We ran PBEsol on HSE06 geometries on a substitutional Sn dopant paired with a substitutional In dopant in Si (charge 0, spin 1/2, about C3v symmetry, nucleus: Si with 4 Si at 2.34 to 2.36 Å, 7.87 Å from the atom with the most spin, mean of 3 alike) and found that its Voronoi spin population of the atom is 0.013 electrons.
We ran PBEsol on HSE06 geometries on a substitutional B impurity at the C site paired with a substitutional B impurity at the C site in 4H-SiC [#186] (4H polytype, charge -1, spin 1/2, on the quasi-cubic site of C and the quasi-cubic site of C, about Cs symmetry, nucleus: Si with 2 C at 1.87 to 1.88 Å and 2 B at 1.96 Å, 1.96 Å from the atom with the most spin) and found that its Voronoi spin population of the atom is 0.089 electrons.
We ran DD-PBE0 on HSE06 geometries on a native O interstitial paired with a substitutional Si impurity at the Hf site in monoclinic HfO2 [#14] (charge +1, spin 1/2, about C1 symmetry, nucleus: Hf with 8 O at 2.03 to 2.68 Å, 2.68 Å from the atom with the most spin) and found that its Voronoi spin population of the atom is -0.003 electrons.